First-principles data

Q: What does PBEsol ΔSCF on r²SCAN+rVV10 geometries give for a surface Mo atom (bonded to 10 Mo, and to Hf of the adsorbate; 0.1 Å below the adsorbate-free surface's top heavy atom) beside intact adsorbed Hf(OiPr)4 on bare Mo(110) (coverage 0.65 per nm²) (remark: its lab check passed, but had no case like this)?
A: The BE(Mo 3d5/2) relative to the Fermi edge with single-line experimental calibration is 227.43 eV and the XPS chemical shift of Mo 3d5/2 from the substrate component is -0.47 eV.